| Compound | Symmetry | Case | Theory | Remark | Result |
|---|---|---|---|---|---|
| wurtzite gallium nitride | - | substitutional Mo impurity at the Ga site, charge +2, spin 1/2, about Cs symmetry, nucleus: Mo with 4 N at 1.90 to 1.93 Å, part of the defect and with the most spin | HSE06 | not checked against measurements | molybdenum-95 NQCC -6.09 MHz; EFG asymmetry parameter η 0.16 |
| alpha-quartz SiO2(0001) bearing 9.7 geminal silanol groups per square nanometer | - | surface O atom (bonded to Si; accepting an H bond from N, accepting an H bond from O; level with the adsorbate-free surface's top heavy atom) beside reacted HNEt2 (turned into C4H12N (with H from the slab, with no bond to the surface)), areal coverage of 0.70 per square nanometer | HSE06 ΔSCF on r²SCAN+rVV10 geometries | its lab check passed, but had no case like this; other products may be lower | BE(O 1s) relative to E_vac of the surface prior to adsorption (single-line experimental calibration) 536.03 eV; O 1s relative binding energy (substrate line set to zero) -1.95 eV |
| dissociation of adsorbed N2H4 into 2 adsorbed NH2 on Mo(110) with 7.1 preadsorbed CO per nm² | - | simulation cell of 1.12 nm² in the surface plane | rev-vdW-DF2 | this method missed its lab check on clean surfaces' barriers | ETS − EIS, with the adsorbed reactant as initial state 0.66 eV; reverse Ea relative to isolated adsorbed products 2.73 eV; transition-state energy relative to that on the clean surface, both referenced to the gas phase -0.18 eV |
| Ir(Me-amd)(CO)2/SiH2Cl2 thermal ALD of IrSi on Si-terminated IrSi(011) (b < a < c setting) | - | doses: 10 Pa for 2 s then 100 Pa for 10 s, with 5 s purges, Me-amd: N,N'-dimethylacetamidinate | a mean-field microkinetic model on RPBE//rev-vdW-DF2 (worse than guessing on published processes) | this model missed its lab check; growth from the precursor alone may be false; the precursor already loosens a ligand as it lands; the model has no sink for the precursor's carbon, so any that stays limits growth; no growth of IrSi, with solid C favoured; that may be false, as this functional puts deposition too far uphill; not yet steady; deposition starts late, within 200 more cycles | net areal density of Ir atoms added per cycle at 200 °C 0.012 atoms/nm²; net areal density of Si atoms added per cycle at 200 °C 0.00 atoms/nm² |
| a-In-Ga-O (cation ratio In:Ga = 2:1) | - | Ga atom (bonded to 4 O; 3.15 Å from the defect) at an O vacancy holding one H (charge -1; as H on metal; the missing O was bonded to 1 In and 2 Ga; nearest metals In at 1.5 Å, Ga at 2.1 Å, Ga at 2.1 Å, In at 3.2 Å and Ga at 3.4 Å) | r²SCAN | such values missed their lab check; a learned potential made the glass; the structure isn't a minimum in HSE06; it may ionize in a larger cell; metals trap two of the electrons, and in HSE06 such forms are almost never as stable as charge +1 | gallium-71 quadrupolar coupling C_Q 21.3 MHz; EFG asymmetry parameter η 0.74 |
| CdF2(111) facet | - | reaction Cd* + 2 F* + pyridine(g) → Cd vacancy + CdF2(py)(g) (py = pyridine) at a top Cd atom (originally bonded to 7 F), lateral cell area of 1.50 nm² | ωB97M-V//r²SCAN+rVV10 | not checked against measurements | net reaction energy per atom removed 3.74 eV |
| B-niobium pentoxide | C2/c, monoclinic | substitutional Re impurity at the Nb site | DD-RSH-CAM | a charge may not be stable | PL FWHM (300 K, hole capture, initial charge +1) 0.79 eV |
| the reaction Al(iPr-amd)(CH3)2* → Al(iPr-amd)(CH3)* + CH3* on Al/Cu-terminated η2-CuAl(001) (axes b < c < a) | - | iPr-amd: N,N'-diisopropylacetamidinate | harmonic transition-state theory on rev-vdW-DF2 | this method missed its lab check on barriers | log10(kf/s⁻¹) at 200 °C 12.8; log10(kf/s⁻¹) at 300 °C 13.1; log10(kf/s⁻¹) at 400 °C 13.1; log10 of the reverse rate constant in s⁻¹ at 300 °C, per site at unit coverages 3.9; log10 of the reaction probability per gas-surface collision at 300 °C 0.0 |